Simulation summary

Task: estimate the DFT (r2SCAN) result for Al interstitial in a-Al$_{2}$SiO$_{5}$ (charge state 0, ground-state site in each structural model, averaged over models) (remark: this method missed its lab check; a learned potential made the glass).
Answer: nearest-neighbor distance of Al 1.81 Å

Q: What does DFT (r2SCAN) give for a single Al impurity in carbon-doped silicon oxide (SiCOH) with 25% CH$_{2}$ bridging (charge state 0, ground-state site in each structural model, averaged over models) (remark: this method missed its lab check; the glass is a bond-switching model)?
A: The nearest-neighbor distance of Al is 1.61 Å.

Task: estimate the DFT (r2SCAN) result for Al interstitial in a-SiO$_{2}$ (charge state +2, ground-state site in each structural model, averaged over models) (remark: this method missed its lab check; a learned potential made the glass; charge or spin leaves the guest in some cells).
Answer: nearest-neighbor distance of Al 1.70 Å

Task: estimate the DFT (r2SCAN) result for interstitial Al in a-SiCN:H with 39 at.% H (charge state +2, ground-state site in each structural model, averaged over models) (remark: this method missed its lab check; the glass is a bond-switching model; charge or spin leaves the guest in some cells).
Answer: nearest-neighbor distance of Al 1.79 Å

Task: estimate the DFT (r2SCAN) result for an extra Al atom in fluorosilicate glass (SiOF) with 7% F (charge state 0, ground-state site in each structural model, averaged over models) (remark: this method missed its lab check; the glass is a bond-switching model).
Answer: nearest-neighbor distance of Al 1.68 Å

Q: What does DFT (r2SCAN) give for an excess Al atom dissolved in P-doped SiO2 glass with P:Si of 1:8 (charge state +2, ground-state site in each structural model, averaged over models) (remark: this method missed its lab check; the glass is a bond-switching model; charge or spin leaves the guest in some cells)?
A: The nearest-neighbor distance of Al is 1.73 Å.

Q: What does DFT (r2SCAN) give for Al substituting for Ga at an a-type threading edge dislocation (TED) in gallium nitride (P6$_{3}$mc) (Burgers vector 1/3⟨11-20⟩, line along [0001], glide plane (1-100), core structure: 8 ring, one defect per 10.4 Å of line)?
A: The d$_{NN}$(Al) at the dislocation core, q = 0 is 1.8 Å, the net atomic charge of Al at the dislocation core from Löwdin population analysis, charge state 0 is 1.11 e, the distance from the dislocation core center to the most stable site, q = 0 is 2.0 Å and the percentage excess in Voronoi volume, in the pristine core, at its preferred site in charge state 0 is -8.3 %.